1. monoclinic-phase Hf0.5Zr0.5O2 (P21/c) with 6.25% of anion sites occupied by Se, fully relaxed, single Hf16Zr16O60Se4 SQS: HSE06 on r2SCAN+rVV10 geometries (remark: not checked against measurements) relative energy with respect to the ferroelectric Pca2_1 phase -97.3 meV per formula unit